Simulation summary

TlBiOF₂ in P2₁/m, monoclinic / r²SCAN / volume: 20.0 Å³/atom
Y₁₃Ni₂Ga₄ in Immm, orthorhombic, nonmagnetic calculation / r²SCAN / volume: 27.5 Å³/atom